hydroxyl-covered monoclinic ZrO2(-111) with a bridging OH density of 4.5 × 10¹⁴ cm⁻², surface Zr atom (bonded to 6 O, and to N of the adsorbate; 1.5 Å below the adsorbate-free surface's top heavy atom) beside the adsorbed product of the step O-Zr(NMe2)3* → O-Zr(NMe2)(NMeCH2)* + HNMe2 (earlier: Zr(NMe2)4 binds at O-H and loses NMe2 as HNMe2), surface concentration Γ = 0.75 nm⁻²
functional: r2SCAN ΔSCF on r2SCAN+rVV10 geometries
remark: its lab check passed, but had no case like this; the product may have lower forms; less sure for a transition metal in a compound
core-level Zr 3d5/2 binding-energy shift (relative to the substrate's own line): -0.07 eV
initial-state part of the Zr 3d5/2 shift (relative to the substrate's own line): -0.06 eV
final-state (screening) part of the Zr 3d5/2 shift (relative to the substrate's own line): -0.01 eV